Relaxed structures from a DFT study of COOH adsorbed on Mo(321) precovered with 7.2 Cl per nm²

They can include metastable forms and reference structures, such as a clean host or a free molecule. Learned potentials proposed many of the starting structures, and made any amorphous part.

A slab (CCl8HMo66O2), relaxed in rev-vdW-DF2 with the first 30 atoms held:
78
Lattice="9.9571 0 0 -1.9914 11.1768 0 0 0 25" pbc="T T F"
Mo 0 0 6
Mo 7.966 1.863 6
Mo 5.974 3.726 6
Mo 3.983 5.588 6
Mo 1.991 7.451 6
Mo 0 9.314 6
Mo 2.987 0.532 6.841
Mo 0.996 2.395 6.841
Mo 8.961 4.258 6.841
Mo 6.97 6.121 6.841
Mo 4.978 7.983 6.841
Mo 2.987 9.846 6.841
Mo 5.974 1.065 7.683
Mo 3.983 2.927 7.683
Mo 1.991 4.79 7.683
Mo 0 6.653 7.683
Mo 7.966 8.516 7.683
Mo 5.974 10.379 7.683
Mo 8.961 1.597 8.525
Mo 6.97 3.46 8.525
Mo 4.978 5.322 8.525
Mo 2.987 7.185 8.525
Mo 0.996 9.048 8.525
Mo -0.996 10.911 8.525
Mo 3.983 0.266 9.366
Mo 1.991 2.129 9.366
Mo 0 3.992 9.366
Mo 7.966 5.854 9.366
Mo 5.974 7.717 9.366
Mo 3.983 9.58 9.366
Mo 6.979 0.791 10.19
Mo 4.989 2.675 10.225
Mo 3.007 4.526 10.205
Mo 1.009 6.392 10.237
Mo -0.97 8.255 10.206
Mo 6.985 10.124 10.227
Mo 0.008 1.321 11.015
Mo 8.011 3.172 11.056
Mo 6.015 5.046 11.071
Mo 4.027 6.895 11.059
Mo 2.029 8.766 11.084
Mo 0.036 10.625 11.094
Mo 3 1.871 11.847
Mo 1.009 3.691 11.912
Mo -0.979 5.608 11.861
Mo 6.993 7.446 11.89
Mo 5 9.328 11.863
Mo 3.017 11.159 11.884
Mo 5.998 2.324 12.675
Mo 2.004 6.027 12.713
Mo 7.991 9.769 12.71
Mo 7.97 0.476 12.794
Mo 3.969 4.19 12.805
Mo -0.013 7.904 12.833
Mo 8.961 3.084 13.488
Mo 6.977 4.764 13.47
Mo 4.984 6.792 13.502
Mo 2.999 8.475 13.475
Mo 1.035 10.502 13.528
Mo 1.005 1.03 13.625
Mo 3.98 1.543 14.304
Mo 2.008 3.431 14.348
Mo 7.964 7.174 14.338
Mo 3.981 10.914 14.339
Mo -0.03 5.26 14.397
Mo 5.909 8.989 14.351
Cl 8.88 1.223 15.067
Cl 5.047 4.944 15.114
Cl 1.105 8.625 15.132
C 1.893 0.983 15.571
O 2.644 2.042 15.912
Cl 5.652 1.47 16.088
Cl 7.674 8.89 16.116
Cl 1.619 4.921 16.214
Cl 8.487 5.795 16.325
Cl 4.525 9.523 16.32
H -0.934 10.644 16.372
O 1.615 0.239 16.64

A slab (CCl8HMo66O2), relaxed in rev-vdW-DF2 with the first 30 atoms held:
78
Lattice="9.9571 0 0 -1.9914 11.1768 0 0 0 25" pbc="T T F"
Mo 0 0 6
Mo 7.966 1.863 6
Mo 5.974 3.726 6
Mo 3.983 5.588 6
Mo 1.991 7.451 6
Mo 0 9.314 6
Mo 2.987 0.532 6.841
Mo 0.996 2.395 6.841
Mo 8.961 4.258 6.841
Mo 6.97 6.121 6.841
Mo 4.978 7.983 6.841
Mo 2.987 9.846 6.841
Mo 5.974 1.065 7.683
Mo 3.983 2.927 7.683
Mo 1.991 4.79 7.683
Mo 0 6.653 7.683
Mo 7.966 8.516 7.683
Mo 5.974 10.379 7.683
Mo 8.961 1.597 8.525
Mo 6.97 3.46 8.525
Mo 4.978 5.322 8.525
Mo 2.987 7.185 8.525
Mo 0.996 9.048 8.525
Mo -0.996 10.911 8.525
Mo 3.983 0.266 9.366
Mo 1.991 2.129 9.366
Mo 0 3.992 9.366
Mo 7.966 5.854 9.366
Mo 5.974 7.717 9.366
Mo 3.983 9.58 9.366
Mo 6.99 0.812 10.206
Mo 4.987 2.674 10.217
Mo 2.998 4.542 10.231
Mo 1.018 6.386 10.229
Mo -0.964 8.252 10.212
Mo 6.983 10.113 10.158
Mo 0.054 1.298 11.048
Mo 7.991 3.175 11.015
Mo 6.016 5.035 11.073
Mo 4.019 6.888 11.079
Mo 2.041 8.743 11.084
Mo 0.048 10.62 11.066
Mo 4.984 0.005 11.877
Mo 3.01 1.886 11.89
Mo 0.991 3.718 11.894
Mo -0.953 5.586 11.909
Mo 6.988 7.466 11.877
Mo 5.025 9.323 11.858
Mo 7.978 0.49 12.692
Mo 7.991 9.792 12.733
Mo 6.029 2.316 12.78
Mo 4.027 4.174 12.796
Mo 0.021 7.887 12.822
Mo 2.019 5.988 12.873
Mo 8.962 2.925 13.425
Mo 6.98 4.799 13.434
Mo 1.004 1.028 13.511
Mo 5.004 6.804 13.508
Mo 3.022 8.485 13.476
Mo 1.077 10.511 13.481
Mo 3.875 1.59 14.333
Mo 8.013 7.207 14.335
Mo 4.055 10.897 14.289
Mo 1.927 3.291 14.378
Mo -0.205 5.265 14.389
Mo 5.86 9.034 14.369
C 7.977 10.001 14.815
Cl 5.113 4.97 15.11
Cl 1.103 8.723 15.139
Cl 6.077 1.92 15.446
O 0.253 0.021 15.492
Cl 2.011 5.633 15.455
O 7.737 8.986 15.619
Cl -0.333 3.152 15.834
Cl 8.747 6.273 16.45
Cl 4.803 9.869 16.419
H -1.372 11.055 16.395
Cl 2.909 2.292 16.463

A slab (CCl8HMo66O2), relaxed in rev-vdW-DF2 with the first 30 atoms held:
78
Lattice="9.9571 0 0 -1.9914 11.1768 0 0 0 25" pbc="T T F"
Mo 0 0 6
Mo 7.966 1.863 6
Mo 5.974 3.726 6
Mo 3.983 5.588 6
Mo 1.991 7.451 6
Mo 0 9.314 6
Mo 2.987 0.532 6.841
Mo 0.996 2.395 6.841
Mo 8.961 4.258 6.841
Mo 6.97 6.121 6.841
Mo 4.978 7.983 6.841
Mo 2.987 9.846 6.841
Mo 5.974 1.065 7.683
Mo 3.983 2.927 7.683
Mo 1.991 4.79 7.683
Mo 0 6.653 7.683
Mo 7.966 8.516 7.683
Mo 5.974 10.379 7.683
Mo 8.961 1.597 8.525
Mo 6.97 3.46 8.525
Mo 4.978 5.322 8.525
Mo 2.987 7.185 8.525
Mo 0.996 9.048 8.525
Mo -0.996 10.911 8.525
Mo 3.983 0.266 9.366
Mo 1.991 2.129 9.366
Mo 0 3.992 9.366
Mo 7.966 5.854 9.366
Mo 5.974 7.717 9.366
Mo 3.983 9.58 9.366
Mo 6.985 0.81 10.227
Mo 4.987 2.654 10.19
Mo 2.998 4.538 10.225
Mo 1.016 6.388 10.205
Mo -0.982 8.254 10.237
Mo 6.995 10.117 10.206
Mo 7.973 3.184 11.015
Mo 0.035 1.311 11.094
Mo 6.019 5.035 11.056
Mo 4.024 6.909 11.071
Mo 2.035 8.758 11.059
Mo 0.038 10.629 11.084
Mo 1.008 3.733 11.847
Mo 5 0.013 11.863
Mo 3.017 1.845 11.884
Mo -0.983 5.554 11.912
Mo 6.987 7.471 11.862
Mo 5.002 9.309 11.89
Mo 7.991 0.455 12.709
Mo 4.006 4.187 12.675
Mo 0.012 7.89 12.713
Mo 5.979 2.338 12.794
Mo 1.977 6.053 12.805
Mo 7.953 9.767 12.834
Mo 1.034 1.187 13.528
Mo 6.97 4.946 13.488
Mo 4.986 6.627 13.47
Mo 2.993 8.654 13.502
Mo 1.008 10.337 13.475
Mo 8.971 2.892 13.625
Mo 3.981 1.6 14.339
Mo 1.99 3.405 14.304
Mo 0.016 5.293 14.348
Mo 5.972 9.037 14.338
Mo 7.936 7.123 14.398
Mo 3.917 10.852 14.35
Cl 6.889 3.085 15.067
Cl 3.056 6.807 15.114
Cl -0.887 10.487 15.132
C -0.097 2.842 15.57
O 0.652 3.904 15.91
Cl 3.66 3.33 16.09
Cl 5.683 10.755 16.116
Cl -0.373 6.782 16.215
Cl 4.524 0.206 16.32
Cl 6.499 7.661 16.326
H 9.028 1.326 16.376
O -0.372 2.099 16.64

A slab (CCl8HMo66O2), relaxed in rev-vdW-DF2 with the first 30 atoms held:
78
Lattice="9.9571 0 0 -1.9914 11.1768 0 0 0 25" pbc="T T F"
Mo 0 0 6
Mo 7.966 1.863 6
Mo 5.974 3.726 6
Mo 3.983 5.588 6
Mo 1.991 7.451 6
Mo 0 9.314 6
Mo 2.987 0.532 6.841
Mo 0.996 2.395 6.841
Mo 8.961 4.258 6.841
Mo 6.97 6.121 6.841
Mo 4.978 7.983 6.841
Mo 2.987 9.846 6.841
Mo 5.974 1.065 7.683
Mo 3.983 2.927 7.683
Mo 1.991 4.79 7.683
Mo 0 6.653 7.683
Mo 7.966 8.516 7.683
Mo 5.974 10.379 7.683
Mo 8.961 1.597 8.525
Mo 6.97 3.46 8.525
Mo 4.978 5.322 8.525
Mo 2.987 7.185 8.525
Mo 0.996 9.048 8.525
Mo -0.996 10.911 8.525
Mo 3.983 0.266 9.366
Mo 1.991 2.129 9.366
Mo 0 3.992 9.366
Mo 7.966 5.854 9.366
Mo 5.974 7.717 9.366
Mo 3.983 9.58 9.366
Mo 6.987 0.816 10.217
Mo 4.996 2.679 10.22
Mo 3.015 4.528 10.202
Mo 1.012 6.395 10.229
Mo -0.975 8.249 10.202
Mo 6.982 10.125 10.221
Mo 0.042 1.313 11.069
Mo 8.005 3.161 11.073
Mo 6.013 5.031 11.089
Mo 4.029 6.892 11.061
Mo 2.034 8.764 11.063
Mo 0.041 10.615 11.051
Mo 4.983 0.011 11.878
Mo 3.02 1.88 11.857
Mo 1.003 3.728 11.883
Mo -0.977 5.596 11.855
Mo 6.979 7.451 11.906
Mo 4.995 9.329 11.851
Mo 2.006 6.046 12.696
Mo 7.979 9.756 12.699
Mo 7.995 0.432 12.787
Mo 6.013 2.311 12.801
Mo 3.98 4.193 12.805
Mo -0.02 7.904 12.815
Mo 0.993 1.007 13.474
Mo 8.993 3.07 13.497
Mo 6.997 4.788 13.477
Mo 4.967 6.823 13.51
Mo 2.988 8.466 13.468
Mo 0.981 10.493 13.471
Mo 3.833 1.55 14.339
Mo 7.98 7.16 14.338
Mo 3.991 10.861 14.27
Mo 2.004 3.385 14.362
Mo -0.054 5.271 14.357
Mo 5.88 9.036 14.397
Cl 9.063 1.176 15.09
Cl 5.035 5 15.114
Cl 1.08 8.67 15.118
Cl 5.995 1.926 15.444
Cl 1.713 5.126 16.094
Cl 7.647 8.845 16.09
C 2.231 2.119 16.184
Cl 8.495 5.737 16.331
O 3.173 1.291 16.355
Cl 4.576 9.787 16.385
H 0.788 2.968 17.077
O 1.413 2.23 17.237

A slab (CCl8HMo66O2), relaxed in rev-vdW-DF2 with the first 30 atoms held:
78
Lattice="9.9571 0 0 -1.9914 11.1768 0 0 0 25" pbc="T T F"
Mo 0 0 6
Mo 7.966 1.863 6
Mo 5.974 3.726 6
Mo 3.983 5.588 6
Mo 1.991 7.451 6
Mo 0 9.314 6
Mo 2.987 0.532 6.841
Mo 0.996 2.395 6.841
Mo 8.961 4.258 6.841
Mo 6.97 6.121 6.841
Mo 4.978 7.983 6.841
Mo 2.987 9.846 6.841
Mo 5.974 1.065 7.683
Mo 3.983 2.927 7.683
Mo 1.991 4.79 7.683
Mo 0 6.653 7.683
Mo 7.966 8.516 7.683
Mo 5.974 10.379 7.683
Mo 8.961 1.597 8.525
Mo 6.97 3.46 8.525
Mo 4.978 5.322 8.525
Mo 2.987 7.185 8.525
Mo 0.996 9.048 8.525
Mo -0.996 10.911 8.525
Mo 3.983 0.266 9.366
Mo 1.991 2.129 9.366
Mo 0 3.992 9.366
Mo 7.966 5.854 9.366
Mo 5.974 7.717 9.366
Mo 3.983 9.58 9.366
Mo 6.989 0.808 10.213
Mo 4.988 2.66 10.188
Mo 2.996 4.53 10.223
Mo 1.015 6.393 10.203
Mo -0.982 8.255 10.239
Mo 6.99 10.115 10.201
Mo 7.98 3.189 11.01
Mo 0.041 1.314 11.087
Mo 6.02 5.041 11.051
Mo 4.017 6.915 11.079
Mo 2.024 8.756 11.092
Mo 0.026 10.632 11.067
Mo 1.017 3.74 11.849
Mo 3.015 11.167 11.824
Mo 3.029 1.825 11.894
Mo -0.98 5.554 11.912
Mo 6.988 7.48 11.857
Mo 4.992 9.308 11.901
Mo 8.004 0.49 12.693
Mo 4.016 4.179 12.681
Mo 0.002 7.883 12.722
Mo 6.018 2.341 12.755
Mo 1.98 6.041 12.807
Mo 7.951 9.775 12.826
Mo 1.035 1.226 13.533
Mo 6.975 4.956 13.495
Mo 5.004 6.642 13.46
Mo 8.95 2.907 13.624
Mo 2.989 8.579 13.56
Mo 0.983 10.354 13.558
Mo 4.036 1.549 14.266
Mo 2.029 3.399 14.333
Mo 0.021 5.277 14.348
Mo 5.996 9.06 14.338
Mo 3.916 10.906 14.25
Mo 7.926 7.131 14.409
Cl 6.862 3.098 15.075
Cl 3.125 6.616 15.119
Cl -1.007 10.54 15.117
C -0.102 2.847 15.561
Cl 2.206 9.737 15.758
O 0.664 3.9 15.907
Cl 5.528 10.832 16.122
Cl -0.367 6.772 16.212
Cl 3.515 2.778 16.268
H 8.98 1.357 16.375
Cl 6.543 7.754 16.356
O 9.56 2.115 16.636
